{"formula": "Zn2Cd2Se3Te", "sg": "P3m1", "case": "Al_Cd defect (next to 3 Se and 1 Te), Al doping level: 25%", "xc": "r²SCAN+D3(BJ)", "calculated widest gap in the density of states around E_F [eV]": 0.356, "calculated HOMO-LUMO gap [eV]": 0.000}
{"formula": "HfZrO4", "sg": "P2_1/m", "case": "(010) face, 5.4-Å-thick slab", "xc": "HSE06@PBE", "calculated E_g (direct) [eV]": 4.947}
{"formula": "WMoTe4", "sg": "P-6m2", "case": "neutral Li interstitial, 24-atom cell", "xc": "vdW-DF", "calculated widest gap in the density of states around E_F [eV]": 0.652, "calculated HOMO-LUMO gap [eV]": 0.000}
{"formula": "B1 AlN", "case": "(001) face, 10.1-Å-thick slab", "xc": "LDA", "IP [eV]": 5.07, "expt.": "AlN (P63mc): ionisation energy 9.5 eV (air-exposed epitaxial film, unchanged after sputter and anneal, synchrotron ARUPS)"}